DFT results

## Au1 Hf2 Nb2 in #139
DFT (r2SCAN) results
Hf 5d partial density of states at the Fermi level per eV per Hf atom: 0.69
Nb 4d partial density of states at the Fermi level per eV per Nb atom: 0.80
Au 5d partial density of states at the Fermi level per eV per Au atom: 0.10